Computed values

We ran TPSS on tetragonal CuPt3 in P4/mmm and found that its density of states within about 0.2 eV of the Fermi level is 1.384 states/eV per atom and its mean Fermi velocity is 3.402 10⁵ m/s.
We ran PBEsol on monoclinic NbTaSi4 in Cm and found that its density of states within about 0.2 eV of the Fermi level is 0.521 states/eV per atom, its Drude plasma energy (mean over directions) is 4.427 eV and its resistivity times mean free path, ρλ (mean over directions) is 12.61 10⁻¹⁶ Ω m².
We ran PBEsol on tetragonal YLa2Al in P4mm and found that its density of states within about 0.2 eV of the Fermi level is 1.084 states/eV per atom, its mean Fermi velocity is 2.861 10⁵ m/s, its shear modulus (Hill average) is 22.12 GPa, its Young's modulus (Hill average) is 55.29 GPa, its elastic constant C11 is 68.55 GPa and its elastic constant C12 is 15.78 GPa.
We ran vdW-DF-cx on orthorhombic Ag5Ir in Cmmm and found that its density of states within about 0.2 eV of the Fermi level is 0.485 states/eV per atom.
When tetragonal InZnNbHf in P4mm is calculated with PBEsol, the density of states within about 0.2 eV of the Fermi level is 0.599 states/eV per atom, the mean Fermi velocity is 3.855 10⁵ m/s, the shear modulus (Hill average) is 59.66 GPa, the Young's modulus (Hill average) is 155.3 GPa, the elastic constant C11 is 210.2 GPa and the elastic constant C12 is 96.51 GPa.
We ran r2SCAN+D3(BJ)+SOC on Sb2Al2PAs3 in R3m and found that its density of states within about 0.2 eV of the Fermi level is 0.344 states/eV per atom.
We ran r2SCAN+rVV10 on orthorhombic Sb4O4TeS in Cmmm and found that its density of states within about 0.2 eV of the Fermi level is 0.066 states/eV per atom.
We ran r2SCAN on tetragonal Zn5LaP in P4/mmm (on the lattice of LaPd5P) and found that its density of states within about 0.2 eV of the Fermi level is 0.516 states/eV per atom.
We ran SG4 on hexagonal Cu3As in P6_322 and found that its density of states within about 0.2 eV of the Fermi level is 0.424 states/eV per atom.
When orthorhombic Rh5Ge3 in Cmmm (on the lattice of Rh5Sn3) is calculated with PBEsol, the density of states within about 0.2 eV of the Fermi level is 0.511 states/eV per atom.
When Hf2Ti2C in P-3m1 (on the lattice of Hf2Ti2O) is calculated with HSEsol, the density of states within about 0.2 eV of the Fermi level is 0.391 states/eV per atom.
We ran HSE06 on monoclinic RuTa2CN2 in Pm and found that its density of states within about 0.2 eV of the Fermi level is 0.290 states/eV per atom.
When alpha-Ta2C in P-3m1 (+0.8% biaxial strain in the (11-20) plane) is calculated with LDA, the density of states within about 0.2 eV of the Fermi level is 0.244 states/eV per atom, the energy relative to the unstrained cell is 3.013 meV/atom and the mean in-plane stress, positive in tension is 4.393 GPa.
We ran r2SCAN on rhombohedral Pd3PtSr2 in R-3m (-1.6% biaxial strain in the (10-10) plane) and found that its density of states within about 0.2 eV of the Fermi level is 0.442 states/eV per atom, its energy relative to the unstrained cell is 5.464 meV/atom and its mean in-plane stress, positive in tension is -2.759 GPa.
We ran r2SCAN on tetragonal Ru2BaBP in I4mm and found that its density of states within about 0.2 eV of the Fermi level is 0.220 states/eV per atom, its Drude plasma energy (mean over directions) is 2.676 eV, its Drude plasma energy (in the basal plane) is 2.938 eV, its Drude plasma energy (along c) is 2.053 eV, its resistivity times mean free path, ρλ (mean over directions) is 35.71 10⁻¹⁶ Ω m² and its resistivity times mean free path, ρλ (in the basal plane) is 29.77 10⁻¹⁶ Ω m².
We ran WC on tetragonal GaNi2Co in P4/mmm (-3% uniaxial strain along [001]) and found that its density of states within about 0.2 eV of the Fermi level is 1.234 states/eV per atom, its mean Fermi velocity is 1.828 10⁵ m/s, its spin polarisation near the Fermi level is -75.17 % and its largest spin moment on one atom is 1.371 μB.